First-principles data

We ran r²SCAN on hexagonal Pd6CaSi4 in P-6m2 and found that its states at the Fermi level per eV per atom of its element (Ca 3d) is 0.32, its states at the Fermi level per eV per atom of its element (Pd 4d) is 0.16 and its states at the Fermi level per eV per atom of its element (Si 3p) is 0.33.
When DyCo2Si2 in I4/mmm is calculated with r²SCAN (remark: metallic, and in good metals electrons carry most of the heat), the bulk over shear modulus is 1.46, the longitudinal sound speed is 6.27 km/s, the transverse sound speed is 3.75 km/s, the mean sound speed is 4.15 km/s, the Debye temperature is 509 K and the minimum lattice thermal conductivity is 1.3 W/(m K).